Crystal	Theory	n-type doping limit below the G0W0 CBM [eV]
GaAs (gallium arsenide)	r2SCAN for the defects, against the other code's G0W0 band edges	-0.66
double perovskite Ba<sub>2</sub>CaMoO<sub>6</sub>	r2SCAN for the defects, against the other code's G0W0 band edges	-0.65